CuTaO3 (R-3c) (ion: O, by: vacancy, directions: 3) was studied in r2SCAN+U (on a learned potential's structures, which DFT didn't relax again where its forces were small, with any size correction from that potential's own relaxations), where its 3D percolation barrier for vacancy-mediated O migration equals 0.86 eV.

Within HSEsol, strontium pyroantimonate (Fd-3m, cubic) is found to have a calculated minimum vertical gap between the valence and conduction bands of 0.28 eV, a volumetric mass density of 6.12 g/cc and an energy above the convex hull of competing phases of 84 meV/atom.

LiAsTeO6 (P312) was studied in r2SCAN+rVV10, where its bulk modulus B equals 89 GPa.

Within DFT (r2SCAN), Cu2CdTiS4 (P-42m, tetragonal) is found to have a volumetric mass density of 4.09 g/cc and a cohesive energy of 3.97 eV atom⁻¹.

bismuth dioxide (C2/c, monoclinic) was studied in r2SCAN+D4, where its net magnetic moment μ equals 0.0 Bohr magnetons per atom.

Cs2CaHgF6 (R3) was studied in DFT (r2SCAN), where its volumetric mass density equals 4.85 g/cc, its energy above the convex hull of competing phases equals 72 meV/atom and its cohesive energy equals 3.82 eV atom⁻¹.

TiRh3Al2 (Cmme, orthorhombic) was studied in DFT (r2SCAN), where its bulk modulus B equals 214 GPa.

Within DFT (r2SCAN), the (110) surface of MgZnO2 (I-42d) is found to have a surface formation energy of 1.3 J/m².

Within DFT (r2SCAN), GaZrSe (P4/nmm, tetragonal) is found to have a bulk modulus B of 107 GPa.

Within the study of adsorption in HSE06 (starting from r2SCAN+rVV10's structures), the (110) surface of Ag2BeSnSe4 (I-4) is found to have an E_ads(O) from HSE06 of 1.27 eV, an E_ads(S) from HSE06 of -0.08 eV and a difference in adsorption energies (O minus S) at the HSE06 level of 1.35 eV.

La3Al2N3 (I4/mmm) was studied in DFT (r2SCAN), where its shear modulus G equals 43 GPa and its E equals 114 GPa.

Within r2SCAN+rVV10, the (221) face of Cs2TiTe3 (Cmcm, orthorhombic) is found to have a surface formation energy of 0.3 J/m².

Within an optimally tuned hybrid with spin-orbit coupling, delafossite CuAlO2 (R-3m) is found to have a calculated E_gap of 4.0 eV.

TiTaN2 (P63/mmc) was studied in DFT (r2SCAN), where its bulk modulus B equals 315 GPa.

Within DFT (r2SCAN), Th2N2H (P-3m1, trigonal) is found to have an E_f of -1.4 eV atom⁻¹.

indium monofluoride (Fm-3m, cubic) was studied in DFT (r2SCAN), where its volumetric mass density equals 5.38 g/cc, its energy above the convex hull of competing phases equals 270 meV/atom and its cohesive energy equals 3.23 eV atom⁻¹.

Within r2SCAN+rVV10, HfTa5O8(PO4)2(P2O7)F3 (P-1, triclinic) is found to have an E_f of -3.0 eV atom⁻¹.

Within DD-r2SCANH with spin-orbit coupling, Cs3In2AlTe6 (I4/mcm, tetragonal) is found to have a DD-r2SCANH minimum direct gap minus fundamental gap of 0.03 eV.

The (0001) face of Zn11I2O18 (P-3, trigonal) was studied in DFT (r2SCAN), where its ionization energy equals 8.4 eV.

Within DFT (r2SCAN), the (411) face of titanium dioxide (Pbca, orthorhombic) is found to have an ionization energy of 7.5 eV. Experimentally, TiO2 (anatase, I41/amd) has an ionisation energy of 7.3 eV (valence band maximum relative to vacuum).

Within DFT (r2SCAN), La3Sc2Al3O12 (Ia-3d) is found to have a volume per atom of 13 A^3/atom.

Within r2SCAN+rVV10, Ga6Te5Se (P-1, triclinic) is found to have an E_f of -0.5 eV atom⁻¹.

Within r2SCAN+rVV10, Sr2ZnN2 (I4/mmm, tetragonal) is found to have a calculated E_gap of 1.1 eV.

Within DFT (r2SCAN), Mg3V2O8 (Cmce) is found to have a bulk modulus B of 120 GPa.

Within DFT (r2SCAN), Na14Cd3Sb4O20 (P-1) is found to have a shear modulus G of 43 GPa and an E of 110 GPa.

GdSiS3 (R-3, rhombohedral) was studied in DFT (r2SCAN), where its volumetric mass density equals 3.70 g/cc, its energy above the convex hull of competing phases equals 97 meV/atom and its cohesive energy equals 4.95 eV atom⁻¹.

Cd4ZnO5 (R3m, rhombohedral) was studied in DFT (r2SCAN), where its volumetric mass density equals 6.44 g/cc, its energy above the convex hull of competing phases equals 110 meV/atom and its cohesive energy equals 3.22 eV atom⁻¹.

Within r2SCAN+rVV10, Zn3IO5F3 (Cmmm) is found to have a net magnetic moment μ of 0.0 Bohr magnetons per atom.

Ir3PdSi2 (P-4m2, tetragonal) was studied in DFT (r2SCAN), where its volumetric mass density equals 13.82 g/cc, its energy above the convex hull of competing phases equals 16 meV/atom, its cohesive energy equals 6.39 eV atom⁻¹ and its N(E_F) equals 0.50 per eV per atom.

The (001) face of thorium disilicide (I41/amd, tetragonal) was studied in DFT (r2SCAN), where its ΔE_ads of undissociated CH4 at the r²SCAN level equals -0.07 eV.

Within r2SCAN+rVV10, Y2TiO5 (C2/c, monoclinic) is found to have a volumetric mass density of 4.93 g/cc and a cohesive energy of 7.18 eV atom⁻¹.

LiBa2AlO4 (P21, monoclinic) was studied in DFT (r2SCAN), where its volume per atom equals 15 A^3/atom.